Computed values

| Formula | Theory | Remark | Work of separation per unit area [J/m2] |
|---|---|---|---|
| Zr3AlN(010) grown on cubic ZnS(110) | r²SCAN+rVV10 | this method failed a lab check: work of separation | 2.66 |